[HSE06 on r2SCAN+rVV10 geometries] layered hexagonal (held flat) AlN with Ca on 8.33% of the cation sites and Zr on 8.33% of the cation sites, clamped to the wurtzite phase's (0001) plane at 0% biaxial strain, one quasi-random Al40Ca4Zr4N48 cell (remark: not checked against measurements): highest occupied level with respect to that of the wurtzite film, using the anions for alignment = 0.85 eV, energy of the lowest unoccupied state measured from the wurtzite film's, with the anions as the common reference = 0.04 eV
[DFT (PBEsol)] bare silicon (001) surface with a 2×1 reconstruction, band of the Ge-B stretch of BH2 bonded to two Ge (the lower in wavenumber of 2 such; one mode per cell) at the reacting site after the step BH3(g) → BH2* + H* (at the two atoms of one dimer (bare Ge and bare Ge)), supercell cross-section 2.4 nm² (remark: the product may have lower forms): harmonic vibrational frequency = 367 cm^-1
[r2SCAN+rVV10] clean silicon (001) surface with a 2×1 reconstruction, reaction PH3(g) → PH2* + H* (dissociative adsorption) at neighbouring atoms of two dimers in one row (bare Ge and bare Ge), periodic surface cell, 2.36 nm² (remark: this method missed its lab check on barriers; a state with two lone dangling bonds may have a lower, spin-polarized form): TS energy vs. separated reactants = -0.44 eV, barrier for the reverse reaction = 1.09 eV
[hybrid DFT (HSE06)] zincblende gallium monophosphide, Cu substitutional on Ga, charge -1, spin 1/2, about C1 symmetry, nucleus: Ga with 4 P at 2.34 to 2.37 Å, 3.87 Å from the atom with the most spin: Voronoi atomic spin population ρ = 0.000 electrons, Ns↑ − Ns↓ in the atom's PAW sphere = -0.002 electrons, l = 1 component of the spin population in the atom's PAW sphere = -0.005 electrons, Nd↑ − Nd↓ in the atom's PAW sphere = 0.005 electrons
[r2SCAN+rVV10] hydroxylated α-Al2O3(1-102), with 4.1 terminal OH and 4.1 bridging OH per nm², surface O atom (bonded to H and 3 Al; donating an H bond to O; 1.4 Å below the adsorbate-free surface's top heavy atom) beside reacted acetylacetone (enol) (split into C5H7O2 (on Al) and H (on O)), coverage 0.82 per nm² (remark: other products may be lower): bond length d(O-H) = 1.00 Å, min. O-Al bond distance = 1.87 Å, max. O-Al bond distance = 1.95 Å, H-to-acceptor separation in the H bond donated to oxygen = 1.51 Å
[optB86b-vdW] T-phase CdBr₂ homobilayer with parallel AA stacking, stacking sequence read from the bottom up, capital letters denote anions (remark: not checked against measurements): VBM energy with the top-side vacuum level set to zero = -7.264 eV, vacuum-aligned CBM (top-side vacuum reference) = -4.302 eV
[DFT (r2SCAN)] C diffusion along the coincidence interface of Ir(111) with TiN(001), matched at 16:11 surface cells, rotated by 4.3°, TiN strained by 3.6% and 0.3% (remark: this method missed its lab check; an idealized interface): energy of the segregated solute minus that at its most stable site in bulk Ir = -2.37 eV
[r2SCAN-D4//ωB97X-D3(BJ)] the gas-phase oxidative addition RuCl2(CO)2 + CH3CH2I → Ru(C2H5)Cl2I(CO)2 (remark: the same calculation in ωB97M-V missed its lab check on activation energies; backside and radical paths weren't searched): enthalpy barrier at 298 K with respect to the free reactants on the singlet potential energy surface = 33.7 kJ/mol
[r2SCAN+rVV10] capacitor stack at 0 V (film: wurtzite ZnO (0001), both electrodes: Ti (0001)), 8 cation planes thick, hcp Ti strained to fit the film, single domain, at the interface that the polarization points toward (remark: not checked against measurements; an electrode reconstructed; an interface reacted; the film reconstructed here): interface distance d from the film's terminal cations to the electrode's first atomic layer = 2.77 Å, buckling Δz of the first electrode plane = 1.87 Å, net Bader charge on the half of the electrode adjacent to the interface = 17.78 e/nm², average Bader charge per O atom in the film's outermost O layer = -1.39 e, max. height of film O above the film's terminating cation layer = 2.94 Å
[PBEsol on r2SCAN geometries] OsAl (Pm-3m), Sn on Al's site, rich limits set by the pure elements or spontaneous vacancies, ignoring other compounds (remark: not checked against measurements): defect formation energy of dissolved Sn, Os-rich chemical potentials, bulk Sn reference = 1.09 eV, defect formation energy of dissolved Sn, Al-rich chemical potentials, bulk Sn reference = 1.80 eV
[LAK on r2SCAN geometries] amorphous InGaZnO₄ (a-InGaZnO₄), Zn atom (with a share of the trapped electrons; neighbours O at 1.94, 2.01 and 2.20 Å; nearest metal In at 2.65 Å; 1.89 Å from the defect) at an O vacancy holding one H (charge -1; as H on metal; the missing O was bonded to 2 In, 1 Ga and 1 Zn; nearest metals In at 1.8 Å, Zn at 1.9 Å, Ga at 2.3 Å, In at 2.6 Å and Zn at 3.0 Å) (remark: such values missed their lab check; a learned potential made the glass; it may ionize in a larger cell; metals trap two of the electrons, and in HSE06 such forms are almost never as stable as charge +1): ⁶⁷Zn quadrupolar coupling constant C_Q = 21.5 MHz, quadrupolar asymmetry parameter ηQ = 0.78
[PBEsol on rescaled r2SCAN geometries] Al₃Cu₂ (P3̄m1) (remark: not checked against measurements): bulk ballistic conductance per unit area along [12̄10] at room temperature = 0.580 ×10¹⁵ S/m²
[ωB97X-D3(BJ)] metathesis reaction WH₂Cl₃ + AlH₃ → WH₃Cl₂ + AlH₂Cl in the gas phase: R_Al–H (reacting bond in reactant 2) = 1.59 Å, Mayer bond order in reactant 2 of the Al–H bond involved in the reaction = 0.95, charge on the aluminum centre in the second reactant by Hirshfeld partitioning = 0.49 e
[hybrid DFT (HSE06)] zincblende indium monophosphide (F4̄3m), Os substitutional on In, charge-state-specific ground-state geometry: defect relaxation volume for q = 0 = -16.6 Å3, lower bound over defect orientations of the formation energy change per unit tensile biaxial strain in the (001) plane, defect charge 0 = 34 meV/%, maximum dE_f/dε over defect orientations for biaxial tensile strain in the (001) plane, charge state 0 = 83 meV/%, strain sensitivity of the defect formation energy under [110] uniaxial tensile stress, signed minimum over orientations (q = 0) = -11 meV/%, dE_f/dε for uniaxial stress ∥ [110] (ε > 0 in tension, q = 0, max. over orientations) = 44 meV/%
[TASK] interstitial C near the interface of nitrided SiO2 on the polar faces of 4H-SiC, 5.5 Å into the amorphous SiO2 from interface 1, the Si face, (0001), of 4H-SiC against nitrided SiO2, bonded to 1 O + 1 Si at charge +2, bonded to 1 O + 2 Si at charge -1 (remark: one site in one model; includes a wider rearrangement of the stack; the same calculation in HSE06 missed its lab check): effective correlation energy U_eff at charge state +1 = -0.74 eV
[r2SCAN with HSE06 band edges] HfSiO4 (I41/amd), interstitial Mn (remark: a lower state may be missing): most positive stable charge state = 4 e, minimum stable charge q_min = -3 e
[rev-vdW-DF2] Rh(acac)(cod) adsorbed on Rh(111) precovered with 15.9 Zn per nm², 1.57 nm² cell, acac: acetylacetonate, cod: 1,5-cyclooctadiene (remark: this method missed its lab check on clean surfaces): E_ads (negative if bound) = -0.83 eV
[DFT (r2SCAN)] Re atom inserted into amorphous W₂C, starting positions at the largest voids, after relaxation, mean over sites (remark: this method missed its lab check; a learned potential made the glass; an estimate, as the glass settled further at some sites; the glass settled further at some sites; other atoms move most in some hops; single hops understate the barrier to diffusion): solution energy at the transition state of the lowest-barrier hop (bulk Re reference) = 2.84 eV
[r2SCAN+rVV10 on rescaled r2SCAN geometries] molybdenum monophosphide (P6̄m2), interstitial F atom, F incorporated from HF with loss of H₂, at its preferred site coordinated to 3 Mo and 6 P (remark: not checked against measurements): solution energy without ZPE correction = 3.35 eV, heat of solution with the ZPE correction calculated in r2SCAN = 3.31 eV
[r2SCAN+rVV10] hydroxylated α-quartz SiO₂(0001) (9.7 geminal silanols per nm²) with 6.3 OH per nm² exchanged for Cl, 1.44 nm^2 surface supercell (remark: a rebuilt layer, which a real surface needn't reach): mean q_Bader(Si) before modification, lifted surface Si bonded to 2 added Cl atoms = 3.35 e, mean Bader charge on the modified surface, lifted Si bonded to 2 added Cl = 3.22 e
[DFT (r2SCAN)] amorphous In-Ga-Zn oxide (In:Ga:Zn = 1:2:1), O atom (neighbours Ga at 1.83 Å (which has 4 O), Zn at 1.97 Å (5 O), In at 2.05 Å (5 O); 3.6 Å from the defect) at an O vacancy (charge 0; the missing O was bonded to 2 Ga and 2 Zn; nearest metals Ga at 1.3 Å, Zn at 1.8 Å, Zn at 2.0 Å, Ga at 2.4 Å and Ga at 3.2 Å) (remark: such values missed their lab check; a learned potential made the glass; includes a lasting rearrangement of the glass): C_Q(¹⁷O) = 4.15 MHz, quadrupolar asymmetry parameter ηQ = 0.45
[DD-PBE0 on r2SCAN geometries] an extra Mg atom in amorphous Y2O3, mean over cells' lowest sites (remark: not checked against measurements; a learned potential made the glass; charge or spin leaves the guest in some cells; a charge between them is left out, as it didn't stay on the guest): (0/2+) level relative to the valence band maximum = 4.92 eV
[hybrid DFT (HSE06)] rutile titanium(IV) oxide (P4₂/mnm), Os substitutional on Ti, charge -1, spin 1/2, about C2h symmetry, nucleus: O with 2 Ti at 1.94 to 1.95 Å and 1 Os at 2.00 Å, 2.0 Å from the atom with the most spin, mean of 2 alike: ¹⁷O Fermi contact term = 2.36 MHz, A_dip(¹⁷O) (A∥ = A_iso + 2A_dip) = -5.25 MHz, ¹⁷O nuclear quadrupole coupling e²Qq/h = -3.17 MHz, electric field gradient asymmetry parameter = 0.36, Voronoi atomic spin population ρ = 0.043 electrons, l = 1 component of the spin population in the atom's PAW sphere = 0.018 electrons
[hybrid DFT (HSE06)] wurtzite zinc monoxide (P6₃mc), Sn substitutional on Zn, net spin moment: 0 μB for charge +2, 1 μB for charge +1: ΔQ (+2/+1) = 1.10 amu^½ Å, largest single-atom relaxation between charge states +2 and +1 = 0.09 Å